crystal  space group  case  theory  remark  result
KNa2MnS4  I-42m  -  r²SCAN + spin-orbit coupling  -  magnetic anisotropy constant K -0.0016 MJ/m³; E_MAE -0.0020 meV per magnetic atom
trigonal Au2ZnGa2  P-3m1  197Au Mössbauer spectrum  r2SCAN  -  Mössbauer quadrupole splitting of gold 0.46 mm/s; EFG tensor eigenvalue Vzz for Au 4.32 ×10²¹ V/m²; electric field gradient asymmetry η at the gold nucleus 0.00
single-layer molybdenum disulfide channel with an a-Ti0.8Er0.2O1.63N0.18 dielectric  -  -  r2SCAN  a learned potential made the glass; this method failed its lab check  density ρ of the insulating film 4.482 g cm⁻³; high-frequency dielectric constant of the insulator 4.925
monoclinic BaSi2O5  C2/c  O_i  r²SCAN with HSE06 band edges  -  double donor level (+2/+1) above Ev 0.31 eV